Compound & Symmetry & System & Method & Remark & Result \\
\hline
NH2 adsorbed on Ni/Si-terminated NiSi(111) & - & - & rev-vdW-DF2 & - & Bader charge on the adsorbate (net) -0.72 e; adsorption-induced work function shift Δφ for a surface area of 1.16 nm² per adsorbate -0.39 eV; highest unscaled harmonic adsorbate frequency ω$_{max}$ 3549 cm-1 \\
S–La pair (neutral atoms, isolated) & - & lowest-energy spin-unrestricted solution found & scalar-relativistic ωB97M-V & unlike r2SCAN's & net number of unpaired electrons at 1.1 Å 1 \\
amorphous HfO$_2$ with 6.7 OH/nm² & - & reaction O-H* + Ru(cymene)(chd) → O-Ru(cymene)(chd·H)* (Ru(cymene)(chd) = (1,3-cyclohexadiene)(p-cymene)ruthenium), in-plane cell area 1.19 nm² & ωB97M-V//r2SCAN+rVV10 & not checked against measurements; one patch of a glass that a learned potential made & ΔE, separated reactants → adsorbed products -1.10 eV \\
sinoite (disilicon dinitride oxide) & - & tin-for-silicon substitution (Sn$_\text{Si}$), ground-state configuration in each charge state & HSE & not checked against measurements & P$_{min}$ (q = 0), lowest principal value of the elastic dipole tensor P$_{ij}$ (P > 0 for expansion) 7.6 eV; median of the three elastic dipole tensor eigenvalues for the defect with charge 0 (positive when the crystal tends to expand) 10.7 eV; largest principal value of the elastic dipole tensor in charge state 0 (positive for lattice expansion) 13.0 eV \\
monoclinic zirconia & P2$_1$/c & arsenic-for-zirconium substitution (As$_\text{Zr}$), Δμ$_i$ = 0 for all elements, relative to the elemental phases & r2SCAN with HSE06 band edges & not checked against measurements & defect formation energy E^f for a mid-gap Fermi level 8.34 eV; most stable charge state with the Fermi level at midgap -1 e \\
zinc-blende SiGe & F-43m & Cd on Si's site, an ordered alloy, net spin 1 μB at charge -1 and 0 μB at charge -2 & DD-r2SCAN & such values missed their lab check & Franck–Condon energy E$_{FC}$ in final charge state -1, from the ground-state geometry of initial charge state -2 0.08 eV; Huang-Rhys parameter for charge state -1, from the relaxed geometry of charge state -2 4.3; ħΩ (charge -1, -1/-2 configuration coordinate) 18 meV; Franck–Condon energy E$_{FC}$ in final charge state -2, from the ground-state geometry of initial charge state -1 0.13 eV; Huang-Rhys parameter for charge state -2, from the relaxed geometry of charge state -1 6.4; ħΩ (charge -2, -1/-2 configuration coordinate) 21 meV \\
amorphous gallium zinc oxide (Ga:Zn = 1:1 in atomic ratio) with interstitial hydrogen & - & sample #1, 162 atoms & r²SCAN & a learned potential made the glass; the activation energy is too high, to judge by measurements & percolation threshold energy for long-range hopping above the most stable site, charge state +1 1.22 eV \\
the aqueous cleavage of the Si-Br bond of Si(SiH3)3-Br (a cluster model of silicon after a halogen's etch) by HO2⁻ (keeping its O-O bond) & - & 3 further explicit waters, etchant at 1 mol/L, associative path & r2SCAN-D4/SMD//B3LYP-D4 & this method missed its lab check & ΔG(separated reactants → reactant complex) at 25 °C 31.6 kJ mol⁻¹; Gibbs free energy of the intermediate (adduct) relative to the separated reactants at 25 °C 0.7 kJ mol⁻¹; Gibbs free energy of TS2 (Si–Br bond cleavage with H transfer) relative to the separated reactants at 25 °C 1.8 kJ mol⁻¹; Gibbs free energy of the product complex relative to the separated reactants at 25 °C -68.4 kJ mol⁻¹ \\